bare Al(111), reaction F* + H* → HF (ligand's removal by adsorbed hydrogen; following HF → F* + H*), 1.10 nm² cell by r2SCAN+rVV10 => zero-point correction to the activation barrier -0.07 eV, ZPE correction to the reaction energy, with separated products as the final state 0.05 eV
initially bare diamond(100), with symmetric dimers (2×1), then modified (added F: 7.9 per nm²), recoil ejection of F from the surface, kick along the outward normal to the F atom, which has 1 F-C bond to the surface and is outermost, 1.01 nm² cell at 0 K by r2SCAN meta-GGA => F–C bond length to the surface before the recoil 1.37 angstrom, Bader partial charge on the recoil fluorine atom before it is kicked -0.65 e
hydroxylated monoclinic HfO2(001) surface (7.6 bridging OH/nm²), F atom (bonded to Mo; F-Mo 1.85 Å; one of 3 alike) of intact adsorbed MoF6, coverage 0.95 per nm² by PBEsol ΔSCF on r2SCAN+rVV10 geometries (remark: its lab check passed, but had no case like this; at best metastable, as a reacted form is lower; less sure, as electrons probably drifted into a level that the hole pulls down) => BE(F 1s) relative to E_vac of the surface prior to adsorption (single-line experimental calibration) 689.55 eV
the reaction SiH2I2* → SiH2I* + I* on Si-terminated NiSi2(111) precovered with 6.1 I per nm², 1.15 nm² cell by rev-vdW-DF2 (remark: this method missed its lab check on clean surfaces' barriers; it binds differently on the clean surface) => transition-state energy relative to that on the clean surface, both referenced to the gas phase 0.52 eV
surface reaction Hf(NH)Br3(ads) + H(ads) → Hf(NH)Br2(ads) + HBr(ads) on Hf/N-terminated HfN(100) by harmonic transition-state theory on optB88-vdW//rev-vdW-DF2 (remark: the same calculation in rev-vdW-DF2 missed its lab check on barriers; close to its periodic image, so may depend on the cell's size; freeing the products takes more than this barrier; the path's real top is probably higher; probably too high; only an estimate, as no saddle converged; a reactant or product has no intact minimum) => log10 of the forward rate constant in s⁻¹ at 200 °C, per site at unit coverages -17.2, log10 of the forward rate constant in s⁻¹ at 300 °C, per site at unit coverages -11.6, log10 of the forward rate constant in s⁻¹ at 400 °C, per site at unit coverages -7.7
gaseous SiEt(OMe)2, name: ethyldimethoxosilicon by G0W0@ωB97X-D3(BJ)//ωB97X-D3(BJ) (remark: not checked against measurements) => electron binding energy of occupied level 19, numbered downward from the highest with degenerate levels taken together 22.5 eV, electron binding energy of occupied level 20, numbered downward from the highest with degenerate levels taken together 24.1 eV, electron binding energy of occupied level 21, numbered downward from the highest with degenerate levels taken together 30.9 eV, electron binding energy of occupied level 22, numbered downward from the highest with degenerate levels taken together 31.4 eV
Al4Sb3As (P-43m), Rh on Al's site, an ordered alloy, in the growth that favours it most, with chemical potentials relative to the elements of -1.83 eV for Rh and -0.48 eV for Al by r2SCAN+rVV10 with HSE06 band edges (remark: not checked against measurements) => ΔEf(q = -1) with the Fermi energy at the VBM 4.19 eV, ΔEf(q = -2) with the Fermi energy at the VBM 5.65 eV, ΔEf(q = -3) with the Fermi energy at the VBM 7.88 eV
the gas-phase protolysis Sc(Me-amd)Cp2 + N2H4 → Sc(Me-amd)(NH2NH)Cp + CpH, Me-amd: N,N'-dimethylacetamidinate by PBE0-D3(BJ)//ωB97X-D3(BJ) (remark: the same calculation in ωB97M-V missed its lab check on activation energies) => activation enthalpy at 298 K relative to the separated reactants on the singlet surface 81.9 kJ mol⁻¹
amorphous multicomponent oxide with In, Ga and Zn cations in a mole ratio of 1:4:1, Ga atom (bonded to 4 O; 3.56 Å from the defect) at an O vacancy (charge +2; the missing O was bonded to 3 In and 1 Ga; nearest metals In at 2.4 Å, In at 2.5 Å, In at 2.5 Å, Ga at 2.5 Å and Ga at 3.2 Å) by r2SCAN meta-GGA (remark: not checked against measurements; a learned potential made the glass; includes a lasting rearrangement of the glass; without the cell's charged background, about 0.2 eV higher per unit of positive charge; with the core hole its sign may differ) => initial-state Ga 1s core-level binding energy shift relative to the Ga average in the defect-free film 0.41 eV, initial-state Ga 1s core-level binding energy shift relative to the same atom in the defect-free structure -0.08 eV
near-interface Si dangling bond with one Ge and two Si back-bonds at SiO2-covered Si0.5Ge0.5(001) strained to Si, 0.8 Å into the Si0.5Ge0.5 from interface 2, total charge 0, reaction: Si• + HCl → Si-Cl + H by HSE06 hybrid DFT (remark: one path at one site in one model; a route with other bond changes is lower; the released atom ends up bonded, not free; not checked against measurements) => forward activation energy 0.47 eV, reverse reaction barrier 1.41 eV
N-doped antipolar Pbca Hf0.5Zr0.5O2 (3.12% of anion sites) with charge-compensating vacancies on 1.56% of the O sites, clamped to the polar phase's (111) plane at +2% biaxial strain, in its own lowest orientation, one quasi-random Hf16Zr16O61N2 cell by r2SCAN+rVV10 (remark: not checked against measurements) => pseudocubic lattice parameter, shortest axis 5.077 angstrom, intermediate pseudocubic lattice parameter 5.115 angstrom, longest edge of the pseudocubic cell 5.280 angstrom
Co substituting for Ti at the coincidence interface of C54 TiSi2(001) with Si-terminated 3C-SiC(111), substituting for Ti 3.4 Å from the interface plane, one solute atom per 0.59 nm², matched at 3:7 surface cells, rotated by 10.7°, SiC strained by 1.6% and 1%, with a the shortest axis and c the longest by r2SCAN meta-GGA (remark: not checked against measurements; an idealized interface, with no sites tried inside the SiC) => E_seg vs. substitutional solute in bulk TiSi2 (E_seg < 0: segregation favored) -0.96 eV